LaMg7Cu5 in Imm2
functional: r2SCAN meta-GGA
resistivity–mean free path product along the worst axis: 18.9 ×10⁻¹⁶ Ω m²

BaSr4Mg intermetallic in P4/mmm
functional: r2SCAN meta-GGA
fractional change in magnetic moment per fractional change in volume: -0.08
modulus of hydrostatic compression: 12.9 GPa